Computed values

Task: estimate the r2SCAN, harmonic result for Y6O6C2N4Te in P-3m1, No. 164.
Answer: lowest optical phonon at Γ (negative if imaginary) by r2SCAN 17 cm⁻¹, highest phonon at Γ without the LO shift by r2SCAN 2217 cm⁻¹, lowest phonon among the waves that double the cell (negative if imaginary) by r2SCAN 9 cm⁻¹, most imaginary phonon (negative, or 0 if there is none) by r2SCAN 0 cm⁻¹, top of the phonon spectrum by r2SCAN 2217 cm⁻¹ and mean phonon frequency by r2SCAN 404 cm⁻¹